compound; symmetry; functional; remark; bulk elastic modulus [GPa]
Mn₅Co₆Ga; Cmmm, no. 65; DFT (r2SCAN); -; 201
GdO₂; Fm-3m, no. 225; DFT (PBEsol); -; 145
Ca₅Au₄Al; P4/mmm, no. 123; SevenNet-0 (machine-learned potential); -; 45
Mn₃Ni₇; C2/m, no. 12; MEAM (force field); not the ground state; 173